Computed values

Pd2CdIn5 (Amm2) by AM05 (remark: doubtful: it includes the strain energy of another functional's geometry) → excess enthalpy over a mechanical mixture of Cmcm PdIn3 and Cmcm PdCd3 -6.507 meV atom⁻¹